First-principles data

## O interstitial near the amorphous HfO2/amorphous Al2O3 interface, layer: amorphous HfO2, distance from interface 2: 4.4 Å, bonded atoms: 1 Hf + 2 O (charge +2), 3 Hf (charge -2)
HSE06 results
remark: one site in one model; one charge is only metastable; the glass itself may hold the carrier; this method missed its lab check
defect level (+2/+1) above EV of a-HfO2: -0.06 eV
EC − Et (+2/+1, a-HfO2): 5.62 eV
defect level (+2/+1) above EV of a-Al2O3: -0.33 eV
EC − Et (+2/+1, a-Al2O3): 5.76 eV

## N_O point defect close to the interface of amorphous HfO2 on amorphous SiO2, 3-coordinated site (all Hf) in amorphous HfO2, 1.3 Å away from interface 1
r²SCAN results
remark: one site in one model; includes a wider rearrangement of the stack; the same calculation in HSE06 missed its lab check
defect level (+2/-1) above EV of a-HfO2: 1.36 eV